Simulation summary

At the B2GP-PLYP-D3(BJ)//ωB97X-D3(BJ) level, the gas-phase dissociative electron attachment e⁻ + Pt(C2H4)(CO)3 → Pt(CO)3⁻ + C2H4 (remark: not checked against measurements) shows a thermodynamic energy threshold E_thr at 0 K of -0.88 eV. At the transition-state theory with Eckart tunneling on PBE0-D3(BJ)//ωB97X-D3(BJ) level, the gas-phase reaction Hf(MeCp)2(CH3)2 + HOSiH2OSiH2OH → Hf(OSiH2OSiH2OH)(MeCp)(CH3)2 + MeCpH (path: direct proton transfer from the second OH; second reactant: a molecular model of a pair of neighbouring silanols; surface modeled: silica; MeCpH: 1-methylcyclopentadiene) (remark: not checked against measurements; part of the path wasn't followed, so the barrier may be higher) shows a log10 of the high-pressure-limit rate constant (cm³ molecule⁻¹ s⁻¹) at 100 °C of -27.7, a log10 of the high-pressure-limit rate constant (cm³ molecule⁻¹ s⁻¹) at 200 °C of -25.6, a log10 of the high-pressure-limit rate constant (cm³ molecule⁻¹ s⁻¹) at 300 °C of -24.2 and a log10 of the high-pressure-limit rate constant (cm³ molecule⁻¹ s⁻¹) at 400 °C of -23.1. At the r2SCAN meta-GGA level, LaAl [Cmcm, #63] (r2SCAN structure, axes c < b < a) shows a specific Sharvin conductance, (001) plane of 0.251 ×10¹⁵ S/m², a specific Sharvin conductance, (100) plane of 0.151 ×10¹⁵ S/m², a specific Sharvin conductance, (010) plane of 0.205 ×10¹⁵ S/m², a specific Sharvin conductance, (110) plane of 0.190 ×10¹⁵ S/m², a specific Sharvin conductance, (101) plane of 0.240 ×10¹⁵ S/m² and a specific Sharvin conductance, (011) plane of 0.242 ×10¹⁵ S/m². According to ωB97M-V//ωB97X-D3(BJ), the gas-phase silylation Cu(iPr-amd) + Si2H6 → Cu(SiH3) + SiH3N(C(CH3)(NCH(CH3)2))(CH(CH3)2) (iPr-amd: N,N'-diisopropylacetamidinate) has a transmission coefficient κ (Eckart tunneling, highest TS, 100 °C) of 1, a transmission coefficient κ (Eckart tunneling, highest TS, 200 °C) of 1, a transmission coefficient κ (Eckart tunneling, highest TS, 300 °C) of 1 and a transmission coefficient κ (Eckart tunneling, highest TS, 400 °C) of 1.